Relaxed structures from a DFT study of Ca on Ga's site next to Zr on Ga's site in Ga2O3 (C2/m)

They can include metastable forms and reference structures, such as a clean host or a free molecule. Learned potentials proposed many of the starting structures, and made any amorphous part.

A periodic cell (CaGa66O102Zr, charge +1, net moment 1 μB), relaxed in HSEsol:
170
Lattice="-3.3306 -4.5281 -11.1936 -1.3762 -12.0749 5.5968 -10.7897 6.0374 -5.5968" pbc="T T T"
Ga -13.435 -1.505 -15.141
Ga -13.419 1.508 -15.142
O -12.943 -4.534 -13.385
O -12.956 -1.509 -13.388
O -12.946 1.523 -13.385
Ga -10.114 -3.026 -12.851
Ga -10.092 -0.002 -12.846
O -9.116 -4.529 -12.554
O -9.127 -1.524 -12.549
Ga -13.305 -6.037 -12.23
Ga -13.294 -3.018 -12.242
Ga -13.281 0.009 -12.242
O -11.418 -6.052 -11.554
O -11.439 -3.019 -11.559
O -11.427 0.006 -11.555
O -5.348 -4.526 -11.543
O -13.481 -7.553 -10.86
O -7.378 -6.04 -10.894
O -13.486 -4.53 -10.862
O -13.478 -1.502 -10.853
O -7.387 -3.038 -10.847
Ga -11.642 -10.593 -10.174
Ga -11.616 -7.567 -10.168
Ga -11.625 -4.514 -10.19
Ga -5.495 -3.016 -10.155
Ga -11.623 -1.487 -10.17
Ga -5.518 -6.018 -10.144
Ga -11.616 1.517 -10.146
O -3.625 -6.033 -9.828
O -9.736 -4.503 -9.847
O -9.74 -1.485 -9.845
O -9.725 1.508 -9.844
Ga -8.739 -9.142 -9.711
O -9.693 -7.592 -9.739
Ga -8.746 -6.027 -9.69
Ga -8.747 -2.982 -9.618
Ga -8.741 0.009 -9.537
O -12.003 -9.089 -9.051
O -12.015 -6.028 -9.082
O -11.97 -12.087 -9
O -5.874 -7.523 -8.983
O -5.838 -4.507 -9.002
O -11.996 -3.001 -9.041
O -5.857 -1.522 -8.994
O -11.97 0.008 -8.997
O -11.95 3.031 -9.002
O -7.968 -9.465 -8.043
O -8.16 -5.866 -7.988
O -8.269 -12.162 -7.764
O -8.286 -2.876 -7.845
O -8.282 0.044 -7.78
Ga -11.583 -9.085 -7.28
Ga -11.685 -6.056 -7.306
Ga -5.337 -4.51 -7.252
Ga -11.599 -2.973 -7.28
Ga -5.413 -13.58 -7.238
Ga -5.387 -10.56 -7.178
Ga -5.34 -7.535 -7.224
Ga -5.412 -1.501 -7.234
Ga -11.51 0.016 -7.235
Ga -11.483 3.032 -7.248
O -4.412 -12.074 -6.986
O -10.475 -10.543 -7.016
O -4.387 -9.066 -6.975
O -10.72 -7.536 -7.042
O -4.374 -6.018 -6.968
O -10.664 -4.534 -7.025
O -4.395 -2.988 -6.952
O -10.5 4.536 -6.963
O -10.545 -1.51 -6.949
O -10.52 1.515 -6.942
Ca -8.595 -7.665 -6.788
Zr -8.658 -4.503 -6.685
Ga -8.603 -13.644 -6.62
Ga -8.597 -10.71 -6.561
Ga -2.515 -3.011 -6.626
Ga -8.639 -1.415 -6.614
Ga -8.619 1.547 -6.634
O -6.749 -1.499 -5.953
O -6.722 -13.602 -5.935
O -6.709 -10.621 -5.917
O -12.838 -9.08 -5.931
O -6.568 -7.555 -5.858
O -12.87 -6.015 -5.911
O -6.659 -4.487 -5.947
O -6.746 1.511 -5.945
O -8.772 -12.142 -5.212
O -8.737 -9.253 -5.208
O -8.749 -5.957 -5.175
O -2.687 -4.53 -5.249
O -8.8 -2.915 -5.205
O -2.686 -1.506 -5.24
O -8.792 0.022 -5.236
O -8.786 3.017 -5.244
Ga -12.968 -7.544 -4.554
Ga -6.902 0.011 -4.559
Ga -6.917 3.014 -4.555
Ga -6.87 -12.096 -4.523
Ga -6.876 -9.077 -4.534
Ga -6.859 -6.074 -4.53
Ga -6.871 -2.993 -4.54
O -11.057 -7.549 -4.262
O -11.088 -4.505 -4.264
O -4.98 -15.091 -4.229
O -4.972 -12.09 -4.224
O -4.976 -9.082 -4.199
O -4.979 -6.041 -4.193
O -4.988 -3.012 -4.221
O -11.152 -1.462 -4.198
O -5.011 -0.003 -4.234
O -11.113 1.515 -4.207
Ga -10.087 -9.074 -3.966
Ga -4.004 -4.527 -3.96
Ga -4.009 -1.501 -3.962
Ga -3.985 -13.593 -3.934
Ga -3.987 -10.584 -3.929
Ga -4.003 -7.561 -3.949
Ga -10.112 -6.024 -3.932
Ga -10.152 -2.976 -3.925
Ga -10.107 0.018 -3.937
O -7.211 -10.591 -3.384
O -7.263 -7.567 -3.389
O -7.215 -4.518 -3.427
O -7.233 -1.498 -3.41
O -7.26 1.504 -3.41
O -3.508 -13.571 -2.175
O -3.527 -10.574 -2.165
O -9.651 -9.046 -2.197
O -3.537 -7.557 -2.176
O -9.636 -6.022 -2.184
O -3.518 -4.529 -2.206
O -9.633 -3.009 -2.192
O -3.526 -1.509 -2.212
O -3.536 1.484 -2.195
Ga -6.783 -4.519 -1.666
Ga -6.773 -1.506 -1.658
Ga -6.785 -10.562 -1.626
Ga -6.789 -7.541 -1.633
O -5.795 -6.028 -1.368
O -11.877 -4.518 -1.378
O -5.8 -12.073 -1.344
O -5.803 -9.049 -1.344
O -5.789 -3.016 -1.336
Ga -9.989 -7.539 -1.053
Ga -3.897 -6.037 -1.069
Ga -3.875 -3.014 -1.089
Ga -3.878 -0.014 -1.062
Ga -3.928 -12.076 -1.009
Ga -3.928 -9.062 -1.028
Ga -9.986 -4.519 -1.04
O -8.129 -7.558 -0.359
O -8.1 -4.52 -0.366
O -2.018 -3.006 -0.351
O -2.064 -9.034 -0.34
O -2.036 -6.031 -0.312
O -10.16 -6.045 0.336
O -4.046 -4.516 0.289
O -4.086 -10.547 0.369
O -4.089 -7.522 0.377
Ga -2.239 -7.557 1.014
Ga -2.197 -4.468 1.021
Ga -2.211 -10.563 1.056
O -6.424 -6.091 1.317
O -6.403 -9.07 1.371
Ga -5.411 -10.569 1.654
Ga -5.416 -7.573 1.676
O -2.523 -12.074 2.197
O -2.549 -9.04 2.193
O -2.663 -5.952 2.259
Ga -2.069 -12.068 3.957

A periodic cell (CaGa66O102Zr), relaxed in HSEsol:
170
Lattice="-3.3306 -4.5281 -11.1936 -1.3762 -12.0749 5.5968 -10.7897 6.0374 -5.5968" pbc="T T T"
Ga -13.413 1.51 -15.139
O -12.952 -4.535 -13.394
O -12.959 -1.512 -13.387
O -12.953 1.521 -13.379
Ga -10.117 -3.029 -12.854
Ga -10.107 -0.013 -12.846
O -9.116 -4.53 -12.553
O -9.13 -1.528 -12.555
Ga -13.313 -6.037 -12.237
Ga -13.316 -3.023 -12.248
Ga -13.294 0.002 -12.238
O -11.426 -6.043 -11.565
O -11.445 -3.02 -11.566
O -11.442 -0.003 -11.556
O -5.344 -4.526 -11.542
O -13.476 -7.555 -10.858
O -7.377 -6.034 -10.883
O -13.489 -4.525 -10.864
O -7.385 -3.034 -10.851
O -13.487 -1.509 -10.855
Ga -11.622 -10.591 -10.171
Ga -11.608 -7.566 -10.17
Ga -11.628 -4.511 -10.199
Ga -5.493 -3.016 -10.161
Ga -11.626 -1.488 -10.178
Ga -5.514 -6.036 -10.139
Ga -11.618 1.517 -10.15
O -9.737 -1.48 -9.855
O -9.708 -7.58 -9.789
O -3.617 -6.031 -9.829
O -9.737 -4.5 -9.849
O -9.735 1.505 -9.825
Ga -8.755 -6.033 -9.686
Ga -8.721 -9.128 -9.587
Ga -8.747 -2.979 -9.625
Ga -8.726 0.015 -9.559
O -12.007 -9.089 -9.052
O -12.025 -6.019 -9.091
O -11.974 -12.09 -9.003
O -5.86 -7.538 -8.983
O -5.83 -4.511 -9.005
O -11.99 -2.998 -9.044
O -5.853 -1.516 -9.009
O -11.979 0.007 -9.012
O -11.954 3.03 -8.998
O -8.163 -5.872 -7.985
O -8.122 -9.351 -7.918
O -8.275 -2.875 -7.854
O -8.265 -12.15 -7.782
O -8.269 0.047 -7.794
Ga -5.414 -10.573 -7.25
Ga -11.581 -9.092 -7.281
Ga -11.699 -6.042 -7.315
Ga -5.331 -4.516 -7.255
Ga -11.591 -2.968 -7.281
Ga -5.408 -1.499 -7.25
Ga -11.504 0.017 -7.255
Ga -5.399 -13.585 -7.24
Ga -5.366 -7.549 -7.216
Ga -11.492 3.026 -7.239
O -4.41 -12.08 -6.972
O -10.522 -10.564 -6.978
O -4.406 -9.076 -6.976
O -10.753 -7.526 -7.049
O -4.382 -6.031 -6.971
O -10.657 -4.532 -7.028
O -4.394 -2.988 -6.961
O -10.526 -1.507 -6.982
O -10.51 1.516 -6.962
O -10.5 4.529 -6.962
Ca -8.638 -7.641 -6.716
Zr -8.647 -4.5 -6.692
Ga -8.602 -13.618 -6.629
Ga -8.599 -10.637 -6.632
Ga -2.517 -3.01 -6.621
Ga -8.628 -1.411 -6.625
Ga -8.615 1.542 -6.634
O -6.738 -1.494 -5.962
O -6.718 -13.607 -5.945
O -6.7 -10.619 -5.933
O -12.844 -9.079 -5.927
O -12.872 -6.009 -5.909
O -6.65 -4.483 -5.95
O -6.736 1.511 -5.948
O -6.573 -7.539 -5.837
O -8.769 -12.127 -5.24
O -8.739 -9.255 -5.16
O -2.694 -4.528 -5.246
O -8.771 -2.919 -5.214
O -2.686 -1.503 -5.235
O -8.782 0.025 -5.246
O -8.777 3.019 -5.243
O -8.745 -5.914 -5.145
Ga -6.873 -12.083 -4.557
Ga -12.967 -7.547 -4.554
Ga -6.894 0.012 -4.567
Ga -6.908 3.017 -4.557
Ga -6.88 -9.079 -4.543
Ga -6.855 -6.07 -4.514
Ga -6.859 -2.994 -4.543
O -11.055 -7.553 -4.261
O -11.08 -4.513 -4.261
O -11.087 -1.501 -4.253
O -4.975 -15.09 -4.227
O -4.973 -12.093 -4.218
O -4.981 -9.078 -4.194
O -4.972 -6.033 -4.192
O -4.979 -3.005 -4.227
O -5.004 0.002 -4.229
O -11.086 1.52 -4.242
Ga -3.981 -13.59 -3.934
Ga -3.995 -10.581 -3.935
Ga -10.091 -9.082 -3.946
Ga -4.007 -7.559 -3.946
Ga -10.114 -6.029 -3.92
Ga -4.001 -4.521 -3.944
Ga -10.115 -2.998 -3.929
Ga -4.003 -1.496 -3.948
Ga -10.115 0.01 -3.949
Ga -10.099 3.023 -3.949
O -7.197 -10.596 -3.388
O -7.26 -7.565 -3.38
O -7.194 -4.51 -3.415
O -7.227 -1.495 -3.416
O -7.254 1.504 -3.414
O -3.509 -13.57 -2.171
O -3.528 -10.572 -2.168
O -9.645 -9.044 -2.183
O -3.537 -7.556 -2.18
O -9.637 -6.03 -2.175
O -3.528 -4.522 -2.19
O -9.623 -3.018 -2.189
O -3.526 -1.511 -2.198
O -3.539 1.491 -2.192
Ga -6.774 -1.506 -1.661
Ga -6.778 -10.563 -1.633
Ga -6.78 -7.544 -1.629
Ga -6.765 -4.52 -1.648
O -5.785 -6.034 -1.374
O -11.869 -4.527 -1.371
O -5.797 -12.075 -1.341
O -5.797 -9.053 -1.342
O -5.783 -3.008 -1.347
Ga -3.876 -3.022 -1.052
Ga -3.877 -0.01 -1.056
Ga -3.928 -12.07 -1.006
Ga -3.916 -9.052 -1.022
Ga -9.987 -7.543 -1.039
Ga -3.889 -6.037 -1.045
Ga -9.979 -4.523 -1.033
O -8.12 -7.557 -0.356
O -2.028 -6.034 -0.361
O -8.101 -4.525 -0.369
O -2.051 -9.039 -0.342
O -2.019 -3.011 -0.34
O -10.153 -6.049 0.342
O -4.057 -4.523 0.33
O -4.083 -10.548 0.371
O -4.074 -7.537 0.365
Ga -2.197 -7.543 1.037
Ga -2.203 -10.56 1.055
Ga -2.197 -4.522 1.052
O -6.411 -6.08 1.307
O -6.396 -9.061 1.368
Ga -5.407 -10.559 1.656
Ga -5.401 -7.557 1.659
O -2.516 -12.076 2.198
O -2.53 -9.054 2.193
O -2.488 -6.046 2.173
Ga -2.066 -12.073 3.959
